{"compound": "GaCu2Mg", "space_group": "P4/mmm", "system": "+3.6% shear strain between [100] and [001]", "method": "HISS", "lowest zone-center optical phonon frequency (negative if imaginary) [1/cm]": 81.63}